Calculated properties

Crystal, Case, Method, Remark, Result
single gas-phase pair of neutral Pt atoms, "zero of energy at infinitely separated atoms, lowest electronic state obtained", scalar-relativistic Hartree-Fock, not checked against measurements, interaction potential at an internuclear distance of 0.45 Å 7971.2 eV; interaction potential at an internuclear distance of 0.5 Å 5533.2 eV; interaction potential at an internuclear distance of 0.6 Å 2844.3 eV; interaction potential at an internuclear distance of 0.7 Å 1579.3 eV; interaction potential at an internuclear distance of 0.8 Å 913.7 eV; interaction potential at an internuclear distance of 0.9 Å 543.3 eV
aqueous species Ce(C₂H₃O₂)₂(H₂O)₆⁺, "capped square antiprismatic, doublet, ligand bound by 3 carboxyl O; ligand, in any protonation state: acetate", B3LYP-D4/C-PCM with no outer waters, -, distance from the most positive H to its bonded O atom 0.970 angstrom; E_ZPE 640.7 kJ/mol; number of atoms coordinated to Ce 9
polar orthorhombic (Pca21) Hf0.5Zr0.5O2 with Ga on 6.25% of the cation sites and compensating vacancies on 1.56% of the O sites, "(001) film at 0% biaxial strain, one quasi-random Hf15Zr15Ga2O63 cell, uniform polarization reversal with oxygen crossing the cation planes, through Pbcm", GGA-PBEsol, the same calculation in r2SCAN+rVV10 missed its lab check; real films switch at far lower fields, "intrinsic coercive field from the maximum slope of the switching path, forward 16.6 MV/cm; backward-switching intrinsic Ec, from the steepest gradient of the energy–polarization path 14.7 MV/cm"
NH₃-mediated Si–O bond hydrolysis in SiF₃–OSi(OH)₃ (SiO₂ cluster model) in water, "3 additional explicit water molecules, 1 M etchant, associative mechanism", ωB97M-V/SMD//B3LYP-D4, this method missed its lab check, "relative electronic energy of intermediate 3 (adduct, separated reactants as zero) -115.6 kJ/mol; electronic energy of the fourth transition state relative to the separated reactants (3 H transfers) -70.5 kJ/mol; electronic energy of the fourth intermediate (an adduct) with respect to the isolated reactants -84.9 kJ/mol; electronic energy of the fifth transition state (Si–O bond breaking) relative to the isolated reactants -80.8 kJ/mol; electronic energy change from the isolated reactants to the product complex -126.1 kJ/mol"
amorphous indium-zinc oxide (1:1 In:Zn), "In atom (bonded to 5 O at 2.08 to 2.22 Å), melt-quench model no. 4, without defects", LAK on r²SCAN geometries, "such values missed their lab check, which had only other elements; a learned potential made the glass", ¹¹⁵In NMR quadrupolar coupling parameter C_Q 354 MHz
CH₃C(CH₂)OH* → CH₃C(CH)OH* + H* on Rh(211), -, rev-vdW-DF2, this method missed its lab check, "forward barrier Ea,fwd, referenced to the adsorbed reactant 0.44 eV; transition-state energy relative to the gas-phase reactant -1.35 eV"
reaction Ni(iPr-dad)* → Ni(CH3CH(CH2)NCHCHNCH(CH3)CH3)* + H* on Ni-terminated δ-Ni2Si(100) (axes b < a < c), "iPr-dad: 1,4-diisopropyl-1,4-diazabutadiene", harmonic transition-state theory on RPBE//rev-vdW-DF2, -, "log10 of the forward rate constant in s⁻¹ at 200 °C -1.4; log10 of the forward rate constant in s⁻¹ at 300 °C 1.0; log10 of the forward rate constant in s⁻¹ at 400 °C 2.7; log₁₀(k_−1/s⁻¹), reverse step, per site with θ = 1 for each reacting adsorbate, T = 300 °C 8.7"
hcp Co, "Hᵢ migration, path: the lowest for long-range travel", RPBE, a rival form or path lies close; this method missed its lab check, energy barrier to migration with the cell volume changed hydrostatically by -1.5% 0.545 eV; energy barrier to migration with the cell volume changed hydrostatically by +1.5% 0.500 eV; diffusion barrier at -2% equibiaxial strain in the (001) plane 0.527 eV; diffusion barrier at +2% equibiaxial strain in the (001) plane 0.504 eV; lowest migration barrier over all orientations with uniaxial stress along [100] giving -1% strain 0.516 eV; lowest migration barrier over all orientations with uniaxial stress along [100] giving +1% strain 0.506 eV
alpha-quartz GeO₂, "Al_Ge, dopant-favourable growth limit, (Δμ_Al, Δμ_Ge) = (-6.76, -3.08) eV with respect to the elements", r²SCAN with HSE06 band edges, not converged with the cell's size; not checked against measurements, "E_f(q = +3, EF = E_VBM) -0.82 eV"
"O-deficient, Ga-doped monoclinic ZrO₂ (P21/c), 6.25% of cation sites holding Ga and 1.56% of O sites empty for charge neutrality", "σ = 0, single SQS configuration, Zr₃₀Ga₂O₆₃", GGA-PBEsol, -, average clamped static dielectric constant 20.3; lowest principal clamped static permittivity ε^S 17.1; intermediate principal clamped static permittivity ε^S 21.0; largest principal static relative permittivity ε^S 22.8
a-InGaZnO₄ (cooling rate 3 K/ps), "O vacancy (charge +1; the missing O was bonded to 1 Ga and 3 Zn; nearest metals Ga at 1.9 Å, Zn at 2.1 Å, Zn at 2.8 Å, Zn at 3.1 Å and Ga at 3.3 Å)", HSE06 on r²SCAN geometries, not checked against measurements; a learned potential made the glass; it may ionize in a larger cell; this form is never the stable one in HSE06, "standard deviation of the full EPR spectrum due to In, Ga and H hyperfine splittings 89.7 mT; overall ESR hyperfine broadening from In, Ga and H nuclei (standard deviation σ, single dominant nucleus excluded) 7.9 mT; normalized participation ratio of the spin density (~170-atom cell) 0.026"
free-standing (1̄11) slab of monoclinic (P21/c) ZrO₂ with 5 cation layers, "1 NH₃(ads) per side per cell, cell area 44 Å²", r²SCAN on r²SCAN+rVV10 geometries, not checked against measurements, "surface formation energy (mean of both faces, relative to the crystal and free NH3 at 0 K) 0.74 J/m2; energy above the monoclinic bulk (space group P21/c), with NH₃ referenced to the free molecule at 0 K 204.3 meV per cation; binding energy per adsorbed NH₃ relative to the pristine film (negative for favorable binding) -1.115 eV"